Simulation summary

At the HSE06 on r²SCAN+rVV10 geometries level, Gd-doped wurtzite Al0.67Sc0.33N with Gd on 2.08% of cation sites (cell relaxed to zero stress, single Al31Sc16GdN48 SQS, lowest-energy polarization inversion path found with no imposed uniformity, 48 f.u.) (remark: 4f levels left out) shows a computed band gap (at the transition state) of 3.91 eV.
According to PBEsol, wurtzite AlN with Ca on 33.3% of the cation sites and V on 16.7% of the cation sites (stress-free, one quasi-random Al24Ca16V8N48 cell) (remark: the same calculation in HSE06 missed its lab check) has a computed band gap (counting any defect levels) of 0.75 eV.
According to HSE06 on r²SCAN+rVV10 geometries, polar orthorhombic ZrO2 (space group 29) with cation-site Sc at 6.25% and compensating O vacancies on 1.56% of the O sublattice (ε_xx = ε_yy = +2% referred to the polar phase's (111) plane, this phase's own lowest-energy orientation, one SQS realization, Zr30Sc2O63) (remark: not checked against measurements) has a computed band gap (counting any defect levels) of 5.00 eV.
According to HSE06 on r²SCAN+rVV10 geometries, a stack of MoSe2, MoSe2 and WSe2 (bottom to top) in AbA BcB CbC stacking (site letters run upward, cations lowercase and anions uppercase, layers constrained to equal in-plane lattice constants) (remark: not checked against measurements) has a computed band gap of 1.59 eV.
At the HSE06 on r²SCAN+rVV10 geometries level, Si-alloyed polar Pca2₁ HfO2 with Si on 6.25% of cation sites (ε_xx = ε_yy = 0% referred to the polar phase's (001) plane, this phase's own lowest-energy orientation, one SQS realization, Hf30Si2O64) (remark: not checked against measurements) shows a computed band gap (counting any defect levels) of 6.10 eV.
According to r2SCAN, antipolar orthorhombic Hf0.5Zr0.5O2 (space group Pbca) in which scandium substitutes for 6.25% of the cations and fluorine for 3.12% of the anions (fully relaxed, single Hf15Zr15Sc2O62F2 SQS) (remark: not checked against measurements) has a computed band gap (counting any defect levels) of 4.49 eV.
At the LDA level, Mg and Ta co-doped wurtzite AlN (16.7% and 8.33% of cation sites, respectively) ((0001) film, biaxial strain ε = 0%, one quasi-random cation arrangement in an Al36Mg8Ta4N48 cell) (remark: the same calculation in HSE06 missed its lab check) shows a computed band gap (counting any defect levels) of 1.97 eV.
According to HSE06 on r²SCAN+rVV10 geometries, zb-Al0.75Sc0.25N:Ti with Ti on 12.5% of cation sites and compensating cation vacancies on 4.17% (fully relaxed, single Al28Sc12Ti6N48 SQS) (remark: this method missed its lab check) has a computed band gap (counting any defect levels) of 2.77 eV.
According to LDA, Lu-Nb co-doped m-ZrO2 (P21/c), 12.5 cat% Lu and 12.5 cat% Nb (fully relaxed, single Zr24Lu4Nb4O64 SQS) (remark: not checked against measurements) has a computed band gap (counting any defect levels) of 2.83 eV.
At the rev-vdW-DF2 level, a stack of MoS2, MoS2 and WS2 (bottom to top) in AbA BcB CaC stacking (site letters run upward, cations lowercase and anions uppercase, layers constrained to equal in-plane lattice constants) (remark: not checked against measurements) shows a computed band gap of 1.05 eV.
At the HSE06 on r²SCAN+rVV10 geometries level, Mg-doped antipolar orthorhombic Pbca ZrO2 with 3.12% Mg on the cation sites and 1.56% charge-compensating O vacancies on the O sites (ε_xx = ε_yy = +2% referred to the polar phase's (111) plane, this phase's own lowest-energy orientation, one SQS realization, Zr31MgO63) (remark: not checked against measurements) shows a computed band gap (counting any defect levels) of 5.13 eV.
According to LDA, Zn and Si co-doped wurtzite GaN (25% and 25% of cation sites, respectively) (fully relaxed, single Ga24Zn12Si12N48 SQS) (remark: the same calculation in HSE06 missed its lab check) has a computed band gap (counting any defect levels) of 1.52 eV.
According to HSE06 on r²SCAN+rVV10 geometries, o-ZrO2:Ce (Pca2₁, 12.5% of cations) with the dopants filling successive neighbouring cation planes stacked along [010] (Zr28Ce4O64 cell at zero stress, coherent polarization reversal along the Pbcm pathway, O ions moving across the cation planes) has a computed band gap (at the transition state) of 3.76 eV.
According to HSE06 on r²SCAN+rVV10 geometries, polar orthorhombic Hf0.5Zr0.5O2 (space group 29) with cation-site Mg at 3.12% and compensating O vacancies on 1.56% of the O sublattice ((001) film, 0% biaxial strain, Zr16Hf15MgO63 SQS cell, homogeneous polarization switching with polar and spacer layers interchanged) has a computed band gap (at the transition state) of 5.61 eV.
According to PBEsol, tetragonal (P42/nmc) ZrO2 with Gd on 12.5% of the cation sites and compensating vacancies on 3.12% of the O sites (clamped to the polar phase's (111) plane at +2% biaxial strain, in its own lowest orientation, one quasi-random Zr28Gd4O62 cell) (remark: not checked against measurements; the tetragonal cell is distorted, and is tetragonal only on average; 4f levels left out) has a computed band gap (counting any defect levels) of 3.85 eV.
At the HSE06 on r²SCAN+rVV10 geometries level, anatase-phase TiO2 in which 1 B and 1 Ta replace Ti atoms in a cell of 8 formula units (stress-free P1 structure, lowest-energy arrangement identified) (remark: not checked against measurements) shows a computed band gap of 3.81 eV.
According to HSE06 on r²SCAN+rVV10 geometries, polar orthorhombic (Pca21) ZrO2 with Y on 6.25% of the cation sites and compensating vacancies on 1.56% of the O sites, with the dopants filling adjacent cation planes in turn, normal to the polar phase's b axis (stress-free, Zr30Y2O63 cell, uniform polarization reversal with oxygen crossing the cation planes, through Pbcm) has a computed band gap (at the transition state) of 4.56 eV.
According to r²SCAN+rVV10, layered hexagonal (held flat) AlN with Zn on 8.33% of the cation sites and Si on 8.33% of the cation sites (clamped to the wurtzite phase's (0001) plane at -2% biaxial strain, one quasi-random Al40Zn4Si4N48 cell) (remark: the same calculation in HSE06 missed its lab check) has a computed band gap (counting any defect levels) of 3.76 eV.
At the DD-PBE0 on r²SCAN+rVV10 geometries level, Ruddlesden-Popper Sr2TiO4 with 2 Al for Ti and 1 O vacancy in 4 formula units (lowest arrangement found, stress-free, space group Cmmm) (remark: not checked against measurements) shows a computed band gap of 3.46 eV.
According to HSE06 on r²SCAN+rVV10 geometries, rock-salt MgO with 1 Ca for Mg in 16 formula units (stress-free, space group Im-3m) (remark: not checked against measurements) has a computed band gap of 6.46 eV.
At the HSE06 on r²SCAN+rVV10 geometries level, TiO2 (rutile) ((111)-oriented film strained by 50% of its lattice mismatch with MoO2, C2/c phase) (remark: not checked against measurements) shows a computed band gap of 3.49 eV.
According to HSE06, Mg and Zr co-doped wurtzite AlN (4.17% and 4.17% of cation sites, respectively) (fully relaxed, single Al44Mg2Zr2N48 SQS) (remark: this method missed its lab check) has a computed band gap (counting any defect levels) of 5.04 eV.
At the HSE06 on r²SCAN+rVV10 geometries level, tetragonal ZrO2 (P42/nmc) (in-plane lattice fixed to the polar phase's (001) plane at +1% biaxial strain, most stable orientation of this phase) (remark: not checked against measurements) shows a computed band gap of 5.74 eV.
According to HSE06 on r²SCAN+rVV10 geometries, the perovskite modification of BaZrO3 ((001) film at +2% biaxial strain, space group Fmmm) (remark: not checked against measurements) has a computed band gap of 4.59 eV.